Calculations on Si13C3 (space group Pm) with r2SCAN meta-GGA yield a DOS within ~0.4 eV of E_F of 0.082 states/eV per atom.
Calculations on ordered Hf0.5Zr0.5TaO4 (space group I-4) with DFT (PBEsol) (remark: doubtful: the cell and its end members may not have kept one structure) yield an enthalpy of mixing ΔH_mix from the I-42m end members HfZr3O8 and HfTa3O8 of 10.19 meV/atom.
With PET-OMAD-S (machine-learned potential), we obtain for Pb4SnSe5(100) (space group I4/mmm) (4.3 Å thick film) an E_surf of 0.26 J/m².
With PBE+D3, we obtain for a neutral N vacancy (V(N)) (site 3 of 6) in In2AlN3 (space group Cm) (relative to the pure elements, supercell of 24 atoms) (remark: doubtful: it includes the strain energy of another functional's geometry) an energy of formation of 3.00 eV.
With DFT (PBE), we obtain for LiPd5PtCd (space group P4/mmm) a DOS within ~0.4 eV of E_F of 0.789 states/eV per atom.
Calculations on an In dopant on a Bi site (In(Bi)) (site 1 of 3) in tsumoite (BiTe) (on 1 of 18 sublattice sites) with PET-OMat-S (machine-learned potential) (remark: doubtful: it includes the strain energy of another functional's geometry) yield a substitution energy of -0.15 eV.
With DFT (PBEsol), we obtain for Ga5AlP6 (space group P3m1) a calculated largest gap near E_F of 1.316 eV and a calculated E_LUMO − E_HOMO of 1.316 eV.
With DFT (PBEsol), we obtain for rutile VO2(001) (space group P42/mnm) (7.0 Å thick film) an E_vac − E_F of 4.78 eV. Measurements on VO2 (P21/c) find a work function of 4.81 eV.
Calculations on a 2D form of CdI2-type SnSe2 (layer number N = 1) with r2SCAN+D3(BJ) yield an electron affinity of 5.26 eV. Experimentally, SnSe2 (P-3m1) has an electron affinity of 5.18 eV (n-type).
With DFT-LDA, we obtain for α-TiCl3 a DOS within ~0.2 eV of E_F of 0.675 states/eV per atom, a spin polarization ratio near the Fermi energy of 97.32 % and a largest atomic spin magnetic moment of 0.721 μB.
With WC, we obtain for the (001) surface of rock-salt HfN (space group Fm-3m) (4.5 Å film) a DOS within ~0.2 eV of E_F of 0.485 states/eV per atom.
Calculations on NbMo(010) (space group Cmmm) (9.2 Å thick film) with DFT (PBE) yield a mean nearest-neighbor separation of 2.734 Å, an extent of the slab's atomic coordinates along the surface normal of 6.910 Å and a smallest interatomic separation of 2.685 Å.
With MACE-MPA-0+D3(BJ) (machine-learned potential), we obtain for a 2D form of MgPbO2 (space group P4mm) (number of layers: 4) a cleavage energy E_cl of 0.44 J/m².
With HSE06@PBE, we obtain for Cd2AsPSe6 (space group R3) a calculated band-gap energy of 1.62 eV.
Calculations on ordered TiSi0.5Ge0.5(100) (space group C2/m) (6.5 Å thick film) with DFT (PBEsol) yield a mean nearest-neighbor separation of 2.611 Å, an extent of the slab's atomic coordinates along the surface normal of 4.488 Å and a smallest interatomic separation of 2.596 Å.
Calculations on ordered Hg0.5Cd0.5Se(11-20) (space group P3m1) (4.4 Å thick film) with DFT (PBE) yield an E_surf of 0.13 J/m².
With DFT (PBE), we obtain for TaWMo2(010) (space group Cmm2) (9.1 Å thick film) an E_vac − E_F of 4.64 eV.
With PET-OMat-S (machine-learned potential), we obtain for a S dopant on a Se site (S(Se)) (next to 3 W) in TaWSe4 (space group P-6m2) (on 1 of 16 sublattice sites) (remark: doubtful: it includes the strain energy of another functional's geometry) a substitution energy of -0.31 eV.
With SevenNet-0 (machine-learned potential), we obtain for the (010) surface of CdZnO2 (space group Pmc21) (6.0 Å film) an E_surf of 0.63 J/m².
With PBE+D3(BJ), we obtain for rutile GeO2(100) (space group P42/mnm) (11.1 Å thick film) a valence band maximum below the vacuum level of 8.31 eV.
With PBE+D3(BJ), we obtain for a 2D form of ordered GaTe0.5Se0.5 (space group P3m1) (layer number N = 1) (remark: doubtful) an electron affinity of 4.16 eV.
With HSE06 hybrid DFT, we obtain for GeSi3 (space group P3m1) (under -1.5% of biaxial strain in the (0001) plane) a calculated largest gap near E_F of 0.962 eV and a calculated E_LUMO − E_HOMO of 0.962 eV.
Calculations on a Fe dopant on a Co site (Fe(Co)) (site 1 of 2) in IrCo2NiSi4 (space group Pm) (on 1 of 8 sublattice sites) with r2SCAN meta-GGA (remark: doubtful: it includes the strain energy of another functional's geometry) yield a substitution energy of 0.58 eV.
Calculations on Si2CGe (space group P-4m2) with r2SCAN meta-GGA yield a unit-cell parameter a of 3.484 Å and a length of lattice vector c of 9.935 Å.